Compound, Symmetry, System, Method, Lowest Γ-point phonon frequency excluding acoustic modes (imaginary reported as negative) [cm^-1]
tetragonal ordered W₀.₅Mo₀.₅O₃, No. 129, "(110) biaxial strain, ε = -0.5%", DFT-PBEsol, -213.4